{"compound": "reaction 17/2 CoSi2(s) + Co(CH2CHCH2)(CO)3(g) → 19/2 CoSi(s) + 3/2 SiO2(s) + 6 SiC(s) + 5/2 H2(g)", "method": "r²SCAN+rVV10//rev-vdW-DF2", "remark": "this method missed its lab check, putting depositions too far uphill", "reaction energy (electronic) [eV]": -12.51, "Gibbs reaction energy at 200 °C, all gases at 1 bar each [eV]": -12.58, "Gibbs reaction energy at 300 °C, all gases at 1 bar each [eV]": -12.50, "Gibbs reaction energy at 400 °C, all gases at 1 bar each [eV]": -12.42}
{"compound": "reaction Ru(acac)3(g) + 3/2 SiH(CH3)3(g) → Ru(s) + 3/2 SiH3OC(CH3)(CHC(CH3)(O))(g) + 21/4 C2H4(g) + 3/2 CO2(g)", "system": "acac: acetylacetonate", "method": "optB88-vdW//rev-vdW-DF2", "remark": "this method missed its lab check, putting depositions too far uphill", "reaction energy (electronic) [eV]": 5.03, "Gibbs reaction energy at 200 °C, all gases at 1 bar each [eV]": 0.30, "Gibbs reaction energy at 300 °C, all gases at 1 bar each [eV]": -0.58, "Gibbs reaction energy at 400 °C, all gases at 1 bar each [eV]": -1.44}
{"compound": "reaction 7/2 RhSi(s) + [RhCl(PF3)2]2(g) → 7/3 Rh2P(s) + 5/6 RhP2(s) + 2 SiClF3(g) + 3/2 SiF4(g)", "method": "optB88-vdW//rev-vdW-DF2", "remark": "this method missed its lab check, putting depositions too far uphill", "reaction energy (electronic) [eV]": -10.84, "Gibbs reaction energy at 200 °C, all gases at 1 bar each [eV]": -12.60, "Gibbs reaction energy at 300 °C, all gases at 1 bar each [eV]": -12.94, "Gibbs reaction energy at 400 °C, all gases at 1 bar each [eV]": -13.26}
{"compound": "reaction MoO2Cl2(g) + H2O(g) → Mo(s) + 3/2 O2(g) + 2 HCl(g)", "method": "optB88-vdW//rev-vdW-DF2", "remark": "this method missed its lab check, putting depositions too far uphill", "reaction energy (electronic) [eV]": 8.00, "Gibbs reaction energy at 200 °C, all gases at 1 bar each [eV]": 6.90, "Gibbs reaction energy at 300 °C, all gases at 1 bar each [eV]": 6.72, "Gibbs reaction energy at 400 °C, all gases at 1 bar each [eV]": 6.53}
{"compound": "reaction 9 Mo(s) + SiH(CH3)3(g) → Mo3Si(s) + 3 Mo2C(s) + 5 H2(g)", "method": "RPBE//rev-vdW-DF2", "remark": "not checked against measurements", "reaction energy (electronic) [eV]": 0.43, "Gibbs reaction energy at 200 °C, all gases at 1 bar each [eV]": -2.45, "Gibbs reaction energy at 300 °C, all gases at 1 bar each [eV]": -2.85, "Gibbs reaction energy at 400 °C, all gases at 1 bar each [eV]": -3.28}
{"compound": "reaction 5/8 Mo3Si(s) + Si2Cl6(g) → 3/8 Mo5Si3(s) + 3/2 SiCl4(g)", "method": "RPBE//rev-vdW-DF2", "remark": "not checked against measurements", "reaction energy (electronic) [eV]": -0.49, "Gibbs reaction energy at 200 °C, all gases at 1 bar each [eV]": -0.76, "Gibbs reaction energy at 300 °C, all gases at 1 bar each [eV]": -0.81, "Gibbs reaction energy at 400 °C, all gases at 1 bar each [eV]": -0.86}
{"compound": "the reaction chd(g) → 4 C(s) + 2 CH4(g)", "system": "chd: 1,3-cyclohexadiene", "method": "optB88-vdW//rev-vdW-DF2", "remark": "not checked against measurements", "reaction energy (electronic) [eV]": -2.65, "Gibbs reaction energy at 200 °C, all gases at 1 bar each [eV]": -3.22, "Gibbs reaction energy at 300 °C, all gases at 1 bar each [eV]": -3.32, "Gibbs reaction energy at 400 °C, all gases at 1 bar each [eV]": -3.42}
{"compound": "reaction IrH(PF3)4(g) + 5/2 [AlI3]2(g) + 13 H2(g) → IrAl(s) + 4 AlF3(g) + 4 PH3(g) + 15 HI(g)", "method": "RPBE//rev-vdW-DF2", "remark": "this method missed its lab check, putting depositions too far uphill", "reaction energy (electronic) [eV]": 4.87, "Gibbs reaction energy at 200 °C, all gases at 1 bar each [eV]": -1.46, "Gibbs reaction energy at 300 °C, all gases at 1 bar each [eV]": -2.66, "Gibbs reaction energy at 400 °C, all gases at 1 bar each [eV]": -3.81}
{"compound": "reaction Rh(acac)(CO)2(g) + 27/4 O2(g) → Rh(s) + 7 CO2(g) + 7/2 H2O(g)", "system": "acac: acetylacetonate", "method": "optB88-vdW//rev-vdW-DF2", "remark": "this method missed its lab check, putting depositions too far uphill", "reaction energy (electronic) [eV]": -28.44, "Gibbs reaction energy at 200 °C, all gases at 1 bar each [eV]": -29.80, "Gibbs reaction energy at 300 °C, all gases at 1 bar each [eV]": -30.11, "Gibbs reaction energy at 400 °C, all gases at 1 bar each [eV]": -30.42}
{"compound": "formation of solid MoSi2 from MoO2Br2(g) and 5 SiH4(g) with release of SiBr2(g), 2 SiO(g) and 10 H2(g)", "method": "rev-vdW-DF2", "remark": "this method missed its lab check, putting depositions too far uphill", "reaction energy (electronic) [eV]": 1.21, "Gibbs reaction energy at 200 °C, all gases at 1 bar each [eV]": -3.04, "Gibbs reaction energy at 300 °C, all gases at 1 bar each [eV]": -3.84, "Gibbs reaction energy at 400 °C, all gases at 1 bar each [eV]": -4.67}
{"compound": "the reaction 12/7 Ni2Si(s) + Ni(CH2CHCH2)2(g) → 1/7 Ni31Si12(s) + 7/2 C(s) + 5/2 CH4(g)", "method": "r²SCAN+rVV10//rev-vdW-DF2", "remark": "this method missed its lab check, putting depositions too far uphill", "reaction energy (electronic) [eV]": -4.15, "Gibbs reaction energy at 200 °C, all gases at 1 bar each [eV]": -4.93, "Gibbs reaction energy at 300 °C, all gases at 1 bar each [eV]": -5.08, "Gibbs reaction energy at 400 °C, all gases at 1 bar each [eV]": -5.22}
{"compound": "reaction Ti(CH3CH(CH3)O)4(g) + 3 AlH3(N(CH3)3)(g) → Al3Ti(s) + 3 N(CH3)3(g) + 4 CH3C(CH3)O(g) + 13/2 H2(g)", "method": "rev-vdW-DF2", "remark": "this method missed its lab check, putting depositions too far uphill", "reaction energy (electronic) [eV]": 5.67, "Gibbs reaction energy at 200 °C, all gases at 1 bar each [eV]": -1.42, "Gibbs reaction energy at 300 °C, all gases at 1 bar each [eV]": -2.71, "Gibbs reaction energy at 400 °C, all gases at 1 bar each [eV]": -4.01}